Simulation summary

formula & case & theory & remark & result \\
\hline
anatase-type TiO₂ & (101) film at -2% biaxial strain, space group C2/m, the ideal anatase cell's axes, single domain at 0 K and fixed strain & PBEsol & the same calculation in r2SCAN+rVV10 missed its lab check & effective out-of-plane k value over ±1 MV/cm 69.0; out-of-plane ΔP at 1 MV/cm 6.03 μC/cm²; energy-storage density W at 1 MV/cm normal to the film 2.97 J/cm³ \\
periodic stack of TiO₂ and SnO₂ (100) layers sharing one rutile lattice & 5 and 1 cation planes in turn, stress-free, space group P2/m, the ideal rutile cell's axes, single domain at 0 K and fixed strain & r2SCAN+rVV10 with PBEsol's Born charges and ε∞ & this method missed its lab check; the rutile cell can't hold a distortion that may lower it; functionals disagree on whether it's polar; undoped rutile TiO2 comes out much too soft & finite-field dielectric constant along the stacking direction between ±1 MV/cm 58.7; induced polarization P_ind (1 MV/cm, E ⊥ layers) 5.11 μC/cm²; energy stored per unit volume at 1 MV/cm along the layer normal 2.55 J/cm³ \\
Sr₄Ti₃O₁₀ (Ruddlesden-Popper) & (001) film at -1% biaxial strain, space group Cmce, the ideal Ruddlesden-Popper cell's axes a ≤ b, single domain at 0 K and fixed strain & LDA & the same calculation in r2SCAN+rVV10 missed its lab check & effective out-of-plane k value over ±1 MV/cm 39.9; out-of-plane ΔP at 1 MV/cm 3.45 μC/cm²; energy-storage density W at 1 MV/cm normal to the film 1.72 J/cm³ \\
Hf-alloyed CaTiO₃ perovskite with 1 Hf on the Ti sublattice per 8 formula units & stress-free, space group P1, pseudocubic axes a ≤ b ≤ c, single domain at 0 K and fixed strain & LDA & the same calculation in r2SCAN+rVV10 missed its lab check; functionals disagree on how polar it is; the cell is polar, so this may be a frozen ferroelectric's response; r2SCAN+rVV10 overestimates undoped CaTiO3's permittivity & differential permittivity along a averaged over fields from −1 to +1 MV/cm 143; ΔPa at E = 1 MV/cm (stiffer polarity) 12.32 μC/cm²; volumetric energy density on charging to 1 MV cm⁻¹ in the dielectrically stiffer sense along a 4.90 J/cm³; change in a-axis polarization from 0 to 1 MV/cm for the field polarity with the larger response 12.77 μC/cm²; energy storage density at 1 MV/cm along the a axis, in the softer sense 4.88 J/cm³ \\
rutile TiO2 with 2 Al for Ti and 1 O vacancy in 8 formula units & lowest arrangement found, (101) film at 0% biaxial strain, space group Cm, the ideal rutile cell's axes, single domain at 0 K and fixed strain & PBEsol & the same calculation in r2SCAN+rVV10 missed its lab check; undoped rutile TiO2 comes out much too soft & effective out-of-plane k value over ±1 MV/cm 65.8; out-of-plane induced polarization at 1 MV/cm (stiffer sense) 5.52 μC/cm²; stored energy density U (E = 1 MV/cm, out of plane, stiffer polarity) 2.68 J/cm³ \\
Zr-alloyed SrTiO₃ perovskite with 1 Zr on the Ti sublattice per 4 formula units & (001) film clamped to the lattice of LaNiO3, space group P4, pseudocubic axes a ≤ b, single domain at 0 K and fixed strain & LDA & the same calculation in r2SCAN+rVV10 missed its lab check; for one orientation of the dopants; the cell is polar, so this may be a frozen ferroelectric's response; omits the quantum motion that keeps real SrTiO3 non-polar & effective out-of-plane k value over ±1 MV/cm 40.4; out-of-plane induced polarization at 1 MV/cm (stiffer sense) 3.36 μC/cm²; stored energy density U (E = 1 MV/cm, out of plane, stiffer polarity) 1.62 J/cm³ \\
Sr₃Hf₂O₇ (Ruddlesden-Popper) & (001) film at -2% biaxial strain, space group C2/c, the ideal Ruddlesden-Popper cell's axes a ≤ b, single domain at 0 K and fixed strain & LDA & not checked against measurements & effective out-of-plane k value over ±1 MV/cm 16.7; out-of-plane ΔP at 1 MV/cm 1.39 μC/cm²; energy-storage density W at 1 MV/cm normal to the film 0.69 J/cm³ \\
perovskite LaLuO3 & stress-free, space group Pnma, pseudocubic axes a ≤ b ≤ c, single domain at 0 K and fixed strain & r2SCAN+rVV10 with PBEsol's Born charges and ε∞ & not checked against measurements & differential permittivity along a averaged over fields from −1 to +1 MV/cm 32.7; Pa(1 MV/cm) − Pa(0) 2.81 μC/cm²; a-axis stored energy density U at 1 MV/cm 1.41 J/cm³ \\